First-principles data

DFT-r2SCAN gives GaAsS4 [I-4] a cell volume per atom of 24.1 Å^3/atom.
DFT-r2SCAN predicts that Hf3TiP4 [P3m1] has a cell volume per atom of 17.4 Å^3/atom.